DFT results

At the DD-PBE0 on HSE06 geometries level, the O_i–C_N pair in beta-Si3N4 (charge 0, spin 1/2, on the N site with 3 Si at a mean 1.74 Å, about Cs symmetry, nucleus: N with 3 Si at 1.73 to 1.75 Å, 3.38 Å from the atom with the most spin, mean of 2 alike) shows an isotropic ¹⁴N hyperfine coupling a of 5.07 MHz, an axial ¹⁴N hyperfine coupling b (A∥ = a + 2b) of 0.90 MHz, a quadrupole coupling eQVzz/h of ¹⁴N of -2.38 MHz and a net spin on the atom (in its Voronoi cell) of 0.016 electrons.